{"formula": "Fe₂Ga₂As₂O₉", "sg": "Pbam", "xc": "r²SCAN+U", "largest atomic moment [μB]": 3.71, "magnetisation [T]": 0.00, "lead of parallel spins over the best other order [meV per magnetic atom]": -150}
{"formula": "Y₃C₂Cl₂", "sg": "R3̄m", "case": "spin-orbit: if heavy", "xc": "isotropic Eliashberg theory in r²SCAN", "superconducting temperature by isotropic Eliashberg theory [K]": 0.0}
{"formula": "Sn₅O₉", "sg": "P2/m", "xc": "r2SCAN meta-GGA", "magnetic moment [μB per atom]": 0.00}
{"formula": "ErWB₄", "sg": "Cmmm", "xc": "r2SCAN meta-GGA", "shear modulus [GPa]": 206, "Young's modulus [GPa]": 479}
{"formula": "MgAl2Si3O10", "sg": "P-1", "xc": "r2SCAN meta-GGA", "density [g/cm³]": 3.61, "energy above competing phases [meV/atom]": 56, "cohesive energy [eV/atom]": 6.28}
{"formula": "Mg2Ni3O8", "sg": "C2/m", "xc": "r²SCAN+U", "density [g/cm³]": 4.68, "energy above competing phases [meV/atom]": 74}
{"formula": "MgW₃O₈", "sg": "P1̄", "xc": "r2SCAN meta-GGA", "volume [Å³ per atom]": 11.0}
{"formula": "BaMg2Cd4", "sg": "I4/mmm", "xc": "r²SCAN, for the best-conducting or the mean polarisation", "energy of the lowest plasmon for the best-conducting or the mean polarisation [eV]": 8.70}
{"formula": "Zr3GaO", "sg": "Cmcm", "xc": "anisotropic Eliashberg theory in r²SCAN", "superconducting temperature by anisotropic Eliashberg theory in r2SCAN, with any correction for spin-orbit coupling [K]": 1.0}
{"formula": "Lu3Mg2AlTi2O12", "sg": "I41/acd", "xc": "MPB, on r²SCAN with the gap of HSE06", "shortest wavelength at which a waveguide's dispersion is anomalous [nm]": 578}
{"formula": "Al₂SiSe (103)", "sg": "I4̄2d", "xc": "r2SCAN meta-GGA", "surface energy [J/m²]": 0.89}
{"formula": "LiBiS2", "sg": "Fd-3m", "xc": "G0W0@r²SCAN (with r²SCAN's spin-orbit coupling added)", "theoretical least direct gap by G0W0 with spin-orbit coupling [eV]": 2.22, "theoretical excess of the least direct gap over the band gap by G0W0 with spin-orbit coupling [eV]": 0.33}
{"formula": "Mg₂HgZn₂Se₅", "sg": "I4̄m2", "xc": "r2SCAN meta-GGA", "electronic permittivity by r2SCAN": 6.04}
{"formula": "La8BiP6S", "sg": "Fm-3m", "xc": "r²SCAN, with independent particles", "film's extinction coefficient k at 193 nm": 2.12, "film's refractive index n at 193 nm": 2.08, "thickness for an optical density of 3 at 193 nm [nm]": 50}
{"formula": "Ni₄O₅", "sg": "I4/m", "xc": "r2SCAN meta-GGA", "largest atomic moment [μB]": 1.28, "magnetisation [T]": 0.00, "size of the spin polarisation at Fermi level [%]": 0.00, "lead of parallel spins over the best other order [meV per magnetic atom]": -54}
{"formula": "AlMoO₂(OH)₂", "sg": "P2₁", "xc": "HSE06, on the structure from r²SCAN+U", "electronic permittivity": 3.94}
{"formula": "HfTiCuGa₂Al₃", "sg": "Pmm2", "xc": "GGA-PBEsol", "volume [Å³ per atom]": 15.3}
{"formula": "SnTa₂O₆", "sg": "P3̄1m", "xc": "r2SCAN meta-GGA", "magnetic moment [μB per atom]": 0.00}
{"formula": "RaZrO₃", "sg": "Pm3̄m", "xc": "r2SCAN meta-GGA", "volume [Å³ per atom]": 15.3}
{"formula": "NaLaSnTe₃", "sg": "Imm2", "xc": "HSE06 hybrid DFT", "theoretical least direct gap [eV]": 1.61}
{"formula": "In₂Sn₅Ir₄Te₆", "sg": "P1", "xc": "r2SCAN meta-GGA", "density [g/cm³]": 9.21, "energy above competing phases [meV/atom]": 69, "cohesive energy [eV/atom]": 4.09}
{"formula": "Tl₂CdO₂", "sg": "P3̄m1", "xc": "r²SCAN+rVV10", "shear modulus [GPa]": 22, "Young's modulus [GPa]": 57}
{"formula": "CaPo", "sg": "P6₃/mmc", "case": "temperature: 300", "xc": "Boltzmann equation in PET-MAD, on a structure that the potential relaxed and DFT didn't", "mean lattice thermal conductivity at 300 K by the Boltzmann equation in a learned potential [W/(m K)]": 3.37, "lattice thermal conductivity in its best direction at 300 K by the Boltzmann equation in a learned potential [W/(m K)]": 3.44, "lattice thermal conductivity in its worst direction at 300 K by the Boltzmann equation in a learned potential [W/(m K)]": 3.21, "ratio of the best direction's lattice thermal conductivity to the worst's at 300 K by the Boltzmann equation in a learned potential": 1.07, "mean lattice thermal conductivity with one isotope of each element at 300 K by the Boltzmann equation in a learned potential [W/(m K)]": 3.38, "mean width of the phonons, as a share of their frequency, at 300 K by the Boltzmann equation in a learned potential [%]": 2.65}
{"formula": "Ag2CdSnSe3S", "sg": "Cm", "xc": "r²SCAN+rVV10", "bulk modulus [GPa]": 53}